Simulation summary

## AlCo (#221), self-supporting film (orientation (100), thickness 0.71 nm), 5 atomic layers thick, Al-terminated top and bottom, current in the [010] direction at 300 K
DFT-PBEsol results
remark: not checked against measurements
ballistic conductance per unit width for a Fermi level shift of -0.2 eV: 6.77 G₀/nm
ballistic conductance per unit width for a Fermi level shift of -0.1 eV: 7.50 G₀/nm
ballistic conductance per unit width for a Fermi level shift of +0.1 eV: 8.33 G₀/nm
ballistic conductance per unit width for a Fermi level shift of +0.2 eV: 9.41 G₀/nm

## OSG network (SiCOH) of composition Si₂₇C₁₈O₄₅H₅₄ with 1.5 silicon atoms per CH3 group, one HF molecule, single-cell bottleneck, center-to-nearest-atom distance 1.93 Å in the pristine glass, closest gas–glass approach 2.10 Å between H and H
transition-state theory on r²SCAN+rVV10 results
remark: not checked against measurements; the glass is a bond-switching model; may hold only below about 10^3 Pa; the gas only turns or shifts at the saddle; uncertain by an order of magnitude or more; a real film may be far more permeable
common logarithm of that cell's permeation coefficient in mol/(m s Pa) for a dilute gas at 25 °C: -10.1

## polar orthorhombic (Pca21) HfO2 with Si on 6.25% of the cation sites, clamped to the polar phase's (001) plane at 0% biaxial strain, in its own lowest orientation, one quasi-random Hf30Si2O64 cell
DFT (r2SCAN) results
remark: not checked against measurements
relative energy (polar Pca2_1 film = 0): 0.0 meV per formula unit

## ligand redistribution AlF₃(g) + BCl₃(g) → AlClF₂(g) + BCl₂F(g)
ωB97M-V//ωB97X-D3(BJ) results
remark: not checked against measurements
H(products) − H(reactants) at 298 K: -39.2 kJ/mol
reaction Gibbs energy Δ_rG at 100 °C and 1 bar: -46.3 kJ/mol
reaction Gibbs energy Δ_rG at 200 °C and 1 bar: -48.1 kJ/mol
reaction Gibbs energy Δ_rG at 300 °C and 1 bar: -50.0 kJ/mol
reaction Gibbs energy Δ_rG at 400 °C and 1 bar: -51.8 kJ/mol

## Si₃Ge:In (P-4m2, 4.17% of Si sites, [In] = 1.5×10²¹ cm⁻³), ordered alloy, periodic array of neutral dopants, site beside 2 Si and 2 Ge, at the undoped r2SCAN lattice, site symmetry mm2, no spin-orbit coupling
HSE06 on r²SCAN geometries results
remark: not checked against measurements; another form is close in energy, and other methods may prefer it
unfolded spectral weight at the Fermi level: 64 %
contribution of indium orbitals to the band on the Fermi surface (FS): 11 %
replaced-atom character of the undoped band at the Fermi surface: 2.8 %

## reduced-density amorphous InGaZnO₄ (ρ = 5.53 g cm⁻³), Zn atom (bonded to 4 O; 3.18 Å from the defect) at interstitial H (charge -1; as H on metal; nearest metals Ga at 1.5 Å, Ga at 2.5 Å, Ga at 2.6 Å, Zn at 3.2 Å and Ga at 3.4 Å)
DFT (r2SCAN) results
remark: such values missed their lab check; a learned potential made the glass; usually not the lowest form at this charge; includes a lasting rearrangement of the glass; the sign means little, as η is near 1
⁶⁷Zn NMR quadrupolar coupling parameter C_Q: -14.2 MHz
asymmetry η_Q of the quadrupole coupling tensor: 0.98

## gaseous SnCl(thf), name: chloro(tetrahydrofuran)tin
ωB97M-V//ωB97X-D3(BJ) results
remark: not checked against measurements
EA (adiabatic, anion made up of loosely associated fragments): 0.97 eV

## interstitial C at the Σ5 (310)[001] symmetric tilt grain boundary in CsCl-type RuAl, one solute atom per 0.84 nm²
DFT (r2SCAN) results
remark: not checked against measurements
lowest segregation energy relative to an interstitial site in bulk RuAl (negative = favored): -0.82 eV

## gaseous TaO(NH2), name: amidooxotantalum
ωB97M-V without VV10//ωB97X-D3(BJ) results
remark: spin-contaminated
total dipole moment: 3.52 D

## non-crystalline SiO₂ with 4.1 surface OH groups per square nanometer, reaction OH* + EtOH → OEt* + H2O (EtOH = ethanol), at a gas pressure of 10 Pa, in a 1.45 nm² simulation cell
transition-state theory on HSE06-D3(BJ)//r²SCAN+rVV10 results
remark: r2SCAN+rVV10 missed its lab check on sticking probabilities; a higher saddle may lie on the way; one patch of a glass that a learned potential made; the saddle covers only part of the step; the slab has a lower form
log10 of net reaction events per site per second at 150 °C, disregarding competing reactions: -6.2
log10 of net reaction events per site per second at 250 °C, disregarding competing reactions: -5.3
log10 of net reaction events per site per second at 350 °C, disregarding competing reactions: -4.6
log10 of net reaction events per site per second at 450 °C, disregarding competing reactions: -4.1

## wurtzite GaN (P63mc), interstitial Co, charge +2, spin 3/2, about C3v symmetry, nucleus: Ga with 4 N at 1.93 to 2.00 Å, 4.03 Å from the atom with the most spin, mean of 3 alike
DD-PBE0 on HSE06 geometries results
C_Q(⁶⁹Ga): 20.3 MHz
net spin within the atom's Voronoi cell: 0.014 electrons

## reaction Ti(N(CH3)2)2Cl* → Ti(N(CH3)2)Cl* + N(CH3)2* on Al-terminated Al3Ti(110)
rev-vdW-DF2 results
titanium-nitrogen distance in the activated complex (bond being broken): 3.06 angstrom
imaginary frequency of the transition state (magnitude, rigid slab): 56 cm^-1
ΔE_ZPE‡ for the forward reaction: -0.04 eV

## zinc blende GaN with Ca on 8.33% of the cation sites and Ti on 8.33% of the cation sites, stress-free, one quasi-random Ga40Ca4Ti4N48 cell
r²SCAN+rVV10 results
effective CN of N: 3.8
mean bond distance of N to its bonded neighbours: 1.955 angstrom

## bilayer of α-In2Se3 (fourfold side up) on α-In2Se3 (fourfold side down) sliding from AbBcA BcAaB to AbBcA CaBbC stacking, stacking order: bottom → top, anions: uppercase
rev-vdW-DF2 results
remark: not checked against measurements; sensitive to the choice of valence shells; a change to the β form may be easier than sliding
sliding barrier (out of AbBcA BcAaB stacking): 35.28 meV per unit cell
sliding barrier per area (out of AbBcA BcAaB stacking): 2.476 meV/Å²
sliding barrier (out of AbBcA CaBbC stacking): 15.07 meV per unit cell

## tetragonal (P42/nmc) Hf0.5Zr0.5O2 with Be on 3.12% of the cation sites and compensating vacancies on 1.56% of the O sites, clamped to the polar phase's (111) plane at +2% biaxial strain, in its own lowest orientation, one quasi-random Zr16Hf15BeO63 cell
r²SCAN+rVV10 results
remark: the tetragonal cell is distorted, and is tetragonal only on average
volume/cation: 33.74 Å3
average in-plane normal stress, (σ_1 + σ_2)/2, tension positive: 3.1 GPa

## a-InGaZnO (In:Ga:Zn = 1:4:1), Ga atom (neighbours O at 1.83, 1.85, 1.87 and 1.94 Å; nearest metal Zn at 2.78 Å; 4.77 Å from the defect) at an O vacancy (charge +1; the missing O was bonded to 1 Ga and 2 Zn; nearest metals Zn at 1.6 Å, Ga at 2.0 Å, Zn at 2.2 Å, Ga at 3.2 Å and In at 3.6 Å)
HSE06 on r²SCAN geometries results
remark: not checked against measurements; a learned potential made the glass; this method's Ga and In couplings were 30 to 70% too small in two measured radicals; the isotropic part lacks core polarization; this form is never the stable one in HSE06
isotropic average Tr(A)/3 of the ⁶⁹Ga hyperfine tensor: 41.3 MHz
⁶⁹Ga hyperfine tensor principal component with the smallest absolute value: 39.1 MHz
⁶⁹Ga hyperfine tensor eigenvalue of second-largest magnitude: 39.2 MHz
largest-magnitude principal component of the gallium-69 hyperfine interaction: 45.8 MHz